DFT results

With DFT (r2SCAN), we obtain for CoPdTe4 in P2/m (biaxially strained by -1.6% in the (001) plane ({10-10} in parent hexagonal indices)) a D(E) averaged from about 0.4 eV below to about 0.4 eV above EF of 0.356 states/eV per atom.
With DFT-PBE, we obtain for Al2Cu in Cmcm a D(E) averaged from about 0.4 eV below to about 0.4 eV above EF of 0.338 states/eV per atom.
With rev-vdW-DF2, we obtain for SnGe in Fmmm (+3% biaxial strain in the (001) plane) a D(E) averaged from about 0.4 eV below to about 0.4 eV above EF of 0.480 states/eV per atom.
With DFT-PBEsol, we obtain for BaNi2P4 in I4/mmm a D(E) averaged from about 0.4 eV below to about 0.4 eV above EF of 0.372 states/eV per atom.
With PBE+D3(BJ), we obtain for a Sb_Te center (site 8 of 8) in W3MoTe8 in Pm (1/16 substitution) a D(E) averaged from about 0.4 eV below to about 0.4 eV above EF of 0.306 states/eV per atom.
Calculations on a P_N center (site 3 of 3) in Zr6CN5 in P2/m (1/10 substitution) with DFT (LDA) yield a D(E) averaged from about 0.4 eV below to about 0.4 eV above EF of 0.315 states/eV per atom.
With DFT-PBEsol, we obtain for an O_C center (next to 2 Nb and 4 Ta) in TaNbCN in Pm (with 12.5% oxygen) a D(E) averaged from about 0.4 eV below to about 0.4 eV above EF of 0.428 states/eV per atom.
Calculations on S substituting for N in TaN in P63/mmc (25% S) with DFT (LDA) yield a D(E) averaged from about 0.4 eV below to about 0.4 eV above EF of 0.335 states/eV per atom.